First-principles data

| Formula | Space group | System | measured | Method | Remark | Result |
|---|---|---|---|---|---|---|
| A15 Ta3Pt | - | - | - | HISS | - | V/N 17 Å³/atom |
| V2MoCr | Fm-3m | +0.75% uniaxial strain along [110] | - | MACE-MPA-0 (machine-learned potential) | - | energy relative to the unstrained structure 0.343 meV atom⁻¹; uniaxial stress (+ tensile, − compressive) 1.083 GPa |
| Li2BeSiTe4 | I-4 | - | - | HISS | - | min. optical phonon freq. at Γ (imag. as negative) 57.36 cm⁻¹ |
| Ti-Mn-Ga compound TiMn2Ga | Fm-3m | under biaxial strain of +2.4% in the (001) plane | - | r2SCAN+rVV10 | doubtful | DOS within ~0.2 eV of EF 0.735 states/eV per atom; average Fermi velocity 3.977 10⁵ m/s; spin polarisation of the electronic states near the Fermi level -27.34 %; largest atomic spin magnetic moment 3.279 μB; energy relative to the unstrained structure 6.518 meV atom⁻¹; mean in-plane normal stress in the tension-positive convention 3.118 GPa |
| Al4NAs3 | Amm2 | ε_biax = +3% in the (010) plane, all other strains zero | - | r2SCAN | without LO-TO splitting | highest phonon wavenumber at q = 0 (without LO–TO splitting) 538 cm⁻¹ |
| magnesium cadmium oxide (MgCdO2) | R-3m | - | - | PBE0 | - | calculated smallest direct gap 4.079 eV |
| ilmenite-type ZnGeO3 | R-3 | +2.4% biaxial strain in the (0001) plane, other dimensions held | - | MN15-L | - | calculated smallest direct gap 3.121 eV |
| lanthanum cobalt iodide (La2Co2I) | P-6m2 | - | - | PBEsol+DMFT | - | calculated Eg 0.0 eV |
| Ta3W4Nb | Pmm2 | - | - | r2SCAN | - | intrinsic resistivity at 300 K 70 micro-ohm cm |
| Mg4Cd2TeSe5 | P1 | - | - | r2SCAN | - | direction-averaged hole mass mh (harmonic mean) 0.498 m0; maximum phonon frequency at Γ (simulation cell) 295.4 cm⁻¹; excess enthalpy over a mechanical mixture of Cc Mg2CdTe3 and Cc Mg2CdSe3 10.64 meV atom⁻¹ |
| Zn6Te5Se | Cm | - | - | PBEsol | - | V/N 27 Å³/atom |
| rock-salt strontium monoxide | - | - | static permittivity 13.3 (273 K, at 2 MHz) | r2SCAN+D4 | - | static dielectric constant 17 |